[r2SCAN + SOC] C3H9ClN4O7 [No. 2]: hole-band spin splitting = 0.00 meV, k-linear spin-splitting coefficient of the valence band = 0.00 eV Å, conduction-electron spin splitting = 0.00 meV, CB spin-splitting coefficient α = 0.00 eV Å
[r2SCAN + SOC] TiThO4 [No. 141]: hole-band spin splitting = 0.00 meV, k-linear spin-splitting coefficient of the valence band = 0.00 eV Å, conduction-electron spin splitting = 0.00 meV, CB spin-splitting coefficient α = 0.00 eV Å
[r2SCAN + SOC] Ba3Ti4Ta4O21 [C2/c]: hole-band spin splitting = 0.00 meV, k-linear spin-splitting coefficient of the valence band = 0.00 eV Å, conduction-electron spin splitting = 0.00 meV, CB spin-splitting coefficient α = 0.00 eV Å
[r2SCAN + SOC] C22H24O4S2 [No. 2]: hole-band spin splitting = 0.00 meV, k-linear spin-splitting coefficient of the valence band = 0.00 eV Å, conduction-electron spin splitting = 0.00 meV, CB spin-splitting coefficient α = 0.00 eV Å
[r2SCAN + SOC] Cd2Rb2Te2Se [No. 12]: hole-band spin splitting = 0.00 meV, k-linear spin-splitting coefficient of the valence band = 0.00 eV Å, conduction-electron spin splitting = 0.00 meV, CB spin-splitting coefficient α = 0.00 eV Å
[r2SCAN + SOC] calcium zinc oxysulfide [No. 36]: hole-band spin splitting = 0.00 meV, conduction-electron spin splitting = 0.00 meV
[r2SCAN + SOC] PbSr3Br6Cl2 [No. 12]: hole-band spin splitting = 0.00 meV, k-linear spin-splitting coefficient of the valence band = 0.00 eV Å, conduction-electron spin splitting = 0.00 meV, CB spin-splitting coefficient α = 0.00 eV Å
[r2SCAN + SOC] YO2H2F [No. 11]: hole-band spin splitting = 0.00 meV, k-linear spin-splitting coefficient of the valence band = 0.00 eV Å, conduction-electron spin splitting = 0.00 meV, CB spin-splitting coefficient α = 0.00 eV Å
[r2SCAN + SOC] Pb2ZrTiO6 [Cm]: hole-band spin splitting = 14 meV, k-linear spin-splitting coefficient of the valence band = 0.44 eV Å, conduction-electron spin splitting = 9 meV, CB spin-splitting coefficient α = 0.21 eV Å
[r2SCAN + SOC] Ca3P2S8 [No. 164]: hole-band spin splitting = 0.00 meV, k-linear spin-splitting coefficient of the valence band = 0.00 eV Å, conduction-electron spin splitting = 0.00 meV, CB spin-splitting coefficient α = 0.00 eV Å
[r2SCAN + SOC] Li5SbS [No. 123]: hole-band spin splitting = 0.00 meV, k-linear spin-splitting coefficient of the valence band = 0.00 eV Å, conduction-electron spin splitting = 0.00 meV, CB spin-splitting coefficient α = 0.00 eV Å
[r2SCAN + SOC] CaAl2SiO6 [C2/c]: hole-band spin splitting = 0.00 meV, k-linear spin-splitting coefficient of the valence band = 0.00 eV Å, conduction-electron spin splitting = 0.00 meV, CB spin-splitting coefficient α = 0.00 eV Å
[r2SCAN + SOC] ScBiCl6 [No. 5]: hole-band spin splitting = 20 meV, conduction-electron spin splitting = 140 meV
[r2SCAN + SOC] BiMgSr2P [No. 36]: hole-band spin splitting = 7 meV, k-linear spin-splitting coefficient of the valence band = 0.49 eV Å, conduction-electron spin splitting = 0.00 meV
[r2SCAN + SOC] C11H10O3N2S [No. 8]: hole-band spin splitting = 0.00 meV, conduction-electron spin splitting = 0.00 meV
[r2SCAN + SOC] Ga2CaBr8 [No. 12]: hole-band spin splitting = 0.00 meV, k-linear spin-splitting coefficient of the valence band = 0.00 eV Å, conduction-electron spin splitting = 0.00 meV, CB spin-splitting coefficient α = 0.00 eV Å
[r2SCAN + SOC] AcHF4 [Cmcm]: hole-band spin splitting = 0.00 meV, k-linear spin-splitting coefficient of the valence band = 0.00 eV Å, conduction-electron spin splitting = 0.00 meV, CB spin-splitting coefficient α = 0.00 eV Å
[r2SCAN + SOC] ReKCs2O4 [No. 82]: hole-band spin splitting = 9 meV, conduction-electron spin splitting = 12 meV, CB spin-splitting coefficient α = 0.21 eV Å
[r2SCAN + SOC] KZrPS5 [C2/m]: hole-band spin splitting = 0.00 meV, k-linear spin-splitting coefficient of the valence band = 0.00 eV Å, conduction-electron spin splitting = 0.00 meV, CB spin-splitting coefficient α = 0.00 eV Å
[r2SCAN + SOC] Al2RaS4 [No. 66]: hole-band spin splitting = 0.00 meV, k-linear spin-splitting coefficient of the valence band = 0.00 eV Å, conduction-electron spin splitting = 0.00 meV, CB spin-splitting coefficient α = 0.00 eV Å
[r2SCAN + SOC] KLi2Cu3As2 [R-3m]: hole-band spin splitting = 0.00 meV, k-linear spin-splitting coefficient of the valence band = 0.00 eV Å, conduction-electron spin splitting = 0.00 meV, CB spin-splitting coefficient α = 0.00 eV Å
[r2SCAN + SOC] Ti2LiNa3F12 [No. 114]: hole-band spin splitting = 10 meV, conduction-electron spin splitting = 0.00 meV
[r2SCAN + SOC] La2H2TeS [No. 164]: hole-band spin splitting = 0.00 meV, k-linear spin-splitting coefficient of the valence band = 0.00 eV Å, conduction-electron spin splitting = 0.00 meV, CB spin-splitting coefficient α = 0.00 eV Å
[r2SCAN + SOC] CsRhF4 [P-1]: hole-band spin splitting = 0.00 meV, k-linear spin-splitting coefficient of the valence band = 0.00 eV Å, conduction-electron spin splitting = 0.00 meV, CB spin-splitting coefficient α = 0.00 eV Å